According to LDA, rutile WO2 (P42/mnm) (+3% biaxial strain in the (001) plane) has a strain normal to the (001) plane of -1.530 %.

At the PBEsol level, Ag3Al (#225) shows a formation energy of -0.07 eV per atom.

According to PBEsol, W3MoO12 (#75) (biaxial ε_∥ = -1.2%, (100) plane) (remark: doubtful) has a mean electron effective mass of 0.24 electron masses.

At the r²SCAN+rVV10 level, HfFe3 (#166) shows a net magnetic moment of 1.58 μB per atom.

According to PBE, HfZrNb2Se8 (P2/m) has a volume of 22.0 Å³ per atom.

According to MS2, TaGeSi (#153) has a density of states within about 0.2 eV of the Fermi level of 0.347 states/eV per atom.

According to r²SCAN, AuCd (P-6m2) has an elastic constant C33 of 176.2 GPa, an elastic constant C44 of 42.23 GPa, a Poisson's ratio (Hill average) of 0.401, a longitudinal speed of sound in a polycrystal of 2.848 km/s, a transverse speed of sound in a polycrystal of 1.160 km/s and an elastic Debye temperature of 146.1 K.

According to PBE, Li2MgNi (#215) has a lattice constant a of 6.196 Å.

According to r²SCAN, B2 PtAl (Pm-3m) has a density of states within about 0.2 eV of the Fermi level of 0.317 states/eV per atom, a mean Fermi velocity of 9.934 10⁵ m/s and an energy relative to the P213 structure of 123.3 meV/atom.

At the HSEsol level, an atomically thin sheet of BiSbSe3 (+1% equibiaxial in-plane strain) shows an electron affinity of 5.24 eV.

At the optB86b-vdW level, MnFeNi2 (Pmmm) shows a density of states within about 0.4 eV of the Fermi level of 0.999 states/eV per atom and a largest spin moment on one atom of 2.813 μB.

At the PBEsol level, ZrTi3O8 (#21) ([001] axis strained uniaxially by -1.5%) shows a mean electron effective mass of 0.65 electron masses.